{"formula": "Li₂Sr₄(O₂)₅", "sg": "P2₁/c, monoclinic", "xc": "HSE06 hybrid DFT", "theoretical bandgap energy [eV]": 5.19}
{"formula": "AgGa₃V₂O₁₀", "sg": "R3̄m, rhombohedral", "xc": "r2SCAN+rVV10", "theoretical bandgap energy [eV]": 3.00}
{"formula": "MgSeO₄·3H₂O", "sg": "P2₁3, cubic", "xc": "r2SCAN meta-GGA", "theoretical bandgap energy [eV]": 4.82}
{"formula": "Sc4Hf3O12", "sg": "R-3", "xc": "HSE06 hybrid DFT", "theoretical bandgap energy [eV]": 6.02}
{"formula": "TlCu₄Ni₂Se₄", "sg": "C2/m, monoclinic", "xc": "r2SCAN meta-GGA", "theoretical bandgap energy [eV]": 0.00}
{"formula": "Ra₂Pa₂O₇", "sg": "Fd3̄m, cubic", "xc": "HSE06 hybrid DFT", "theoretical bandgap energy [eV]": 2.46}
{"formula": "BiAsO₃", "sg": "P2₁/c, monoclinic", "xc": "HSE06 hybrid DFT", "theoretical bandgap energy [eV]": 3.59}
{"formula": "Al₃₅NbN₃₆", "sg": "P3m1, trigonal", "xc": "r2SCAN meta-GGA", "theoretical bandgap energy [eV]": 1.44}
{"formula": "CsTa₅Te₁₀", "sg": "Amm2, orthorhombic", "xc": "r2SCAN+rVV10", "theoretical bandgap energy [eV]": 0.00}
{"formula": "Cu₃MnS₄", "sg": "P4̄3m, cubic", "xc": "HSE06 hybrid DFT", "theoretical bandgap energy [eV]": 0.81}
{"formula": "LaSc(BO3)2", "sg": "P21/m", "xc": "r2SCAN meta-GGA", "theoretical bandgap energy [eV]": 4.38}
{"formula": "GdLuO3", "sg": "Pnma", "xc": "HSE06 hybrid DFT", "theoretical bandgap energy [eV]": 6.08}
{"formula": "Zn₄Sb₂Te₃", "sg": "P222₁, orthorhombic", "xc": "r2SCAN+rVV10", "theoretical bandgap energy [eV]": 1.26}
{"formula": "V₂S₅", "sg": "P3̄m1, trigonal", "xc": "r2SCAN+rVV10", "theoretical bandgap energy [eV]": 0.00}
{"formula": "La₆XeO₁₂", "sg": "R3̄, rhombohedral", "xc": "HSE06 hybrid DFT", "theoretical bandgap energy [eV]": 2.43}
{"formula": "MgBe₃S₄", "sg": "P3m1, trigonal", "xc": "HSE06 hybrid DFT", "theoretical bandgap energy [eV]": 3.54}